GaN in the NaCl (B1) structure containing 4.17% strontium and 4.17% hafnium on the metal sites, zero external stress, random alloy modelled by one Ga44Sr2Hf2N48 SQS by r2SCAN+rVV10 (remark: this method missed its lab check) -> energy relative to the wurtzite-type (B4) structure 763.0 meV per formula unit
planar-constrained hexagonal h-AlN with 8.33% of the cations replaced by Li and 16.7% by Si, zero external stress, random alloy modelled by one Al36Si8Li4N48 SQS by DFT-PBEsol (remark: not checked against measurements) -> energy relative to the wurtzite-type (B4) structure 216.8 meV per formula unit
zb-BeO:Mg with Mg on 4.17% of cation sites, zero external stress, random alloy modelled by one Be46Mg2O48 SQS by DFT (LDA) (remark: not checked against measurements) -> energy relative to the wurtzite-type (B4) structure 16.6 meV per formula unit
GaN in the NaCl (B1) structure containing 8.33% lithium and 16.7% hafnium on the metal sites, zero external stress, random alloy modelled by one Ga36Hf8Li4N48 SQS by r2SCAN+rVV10 (remark: this method missed its lab check) -> energy relative to the wurtzite-type (B4) structure 463.0 meV per formula unit
zb-ZnO:Ca with Ca on 41.7% of cation sites, zero external stress, random alloy modelled by one Zn28Ca20O48 SQS by HSE06 on r2SCAN+rVV10 geometries (remark: not checked against measurements) -> energy relative to the wurtzite-type (B4) structure 47.4 meV per formula unit
ZnO in the NaCl (B1) structure containing 8.33% lithium and 8.33% yttrium on the metal sites, zero external stress, random alloy modelled by one Zn40Li4Y4O48 SQS by DFT (LDA) (remark: the same calculation in r2SCAN+rVV10 missed its lab check) -> energy relative to the wurtzite-type (B4) structure 103.7 meV per formula unit
zinc blende ZnO with Na on 16.7% of the cation sites and B on 16.7% of the cation sites, stress-free, one quasi-random Zn32Na8B8O48 cell by HSE06 on r2SCAN+rVV10 geometries (remark: not checked against measurements) -> energy relative to the wurtzite-type (B4) structure 17.8 meV per formula unit
AlN in the NaCl (B1) structure containing 8.33% boron and 8.33% gadolinium on the metal sites, zero external stress, random alloy modelled by one Al40B4Gd4N48 SQS by r2SCAN+rVV10 (remark: this method missed its lab check) -> energy relative to the wurtzite-type (B4) structure 367.7 meV per formula unit
planar-constrained hexagonal h-Al0.75Sc0.25N with 2.08% of the cations replaced by Zn and 2.08% by Hf, zero external stress, random alloy modelled by one Al34Sc12HfZnN48 SQS by DFT-r2SCAN (remark: not checked against measurements) -> energy relative to the wurtzite-type (B4) structure 120.9 meV per formula unit
phosphorus-substituted Al0.67Sc0.33N in the layered hexagonal structure held planar, with 2.08% of anion sites occupied by P, zero external stress, random alloy modelled by one Al32Sc16PN47 SQS by DFT-PBEsol (remark: not checked against measurements) -> energy relative to the wurtzite-type (B4) structure 79.9 meV per formula unit
rock salt ZnO with Na on 8.33% of the cation sites and Sc on 8.33% of the cation sites, stress-free, one quasi-random Zn40Na4Sc4O48 cell by r2SCAN+rVV10 (remark: this method missed its lab check) -> energy relative to the wurtzite-type (B4) structure 22.1 meV per formula unit